DFT results

monoclinic NbMoIr2Co4 [#6], m/n superlattice, m = 1, n = 1 | SevenNet-0 (machine-learned potential) | volume 13.0 Å³/atom
A15 niobium-three-tin | r²SCAN+D3(BJ)-ATM | density of states within about 0.4 eV of the Fermi level 1.116 states/eV per atom
RhCo4 [I4/m] | SOGGA | magnetic moment 1.50 μB/atom
orthorhombic MoFe3 [#63] | r2SCAN (remark: doubtful) | density of states within about 0.4 eV of the Fermi level 0.771 states/eV per atom | spin polarisation near the Fermi level 23.17 % | largest spin moment on one atom 2.725 μB
GaAlSeS, freestanding sheet, two monolayers in the same orientation, selenium above selenium | PBEsol+D3(BJ) | binding energy of the two layers 0.414 J/m²
tetragonal TiIr2Cu [#123] | vdW-DF-cx (remark: doubtful: the average over energy may be far from the value at the Fermi level itself, and can even change the other way) | density of states within about 0.4 eV of the Fermi level 0.724 states/eV per atom
tetragonal FeCo2Ir2ZnGa2 [#99], m/n superlattice, m = 1, n = 1 | vdW-DF2 | density of states within about 0.4 eV of the Fermi level 0.453 states/eV per atom | spin polarisation near the Fermi level -6.51 % | largest spin moment on one atom 2.706 μB
TaNbAs4 [P2/c], 2 + 2 superlattice | MACE-MPA-0 (machine-learned potential) | formation energy -0.52 eV/atom
monoclinic Na4SiGeO6 [#8], m/n superlattice, m = 2, n = 2 | LDA | hole mass (harmonic mean over directions) 4.103 m_e
hexagonal BaCuAs [#194] | PET-MAD-S 1.6 (machine-learned potential) | formation energy -0.92 eV/atom
orthorhombic BaCoRhAsP [#21], m/n superlattice, m = 1, n = 1 | r2SCAN | volume 19.6 Å³/atom
rhombohedral AgInSeS [#160], m/n superlattice, m = 1, n = 1 | r2SCAN | formation energy -0.50 eV/atom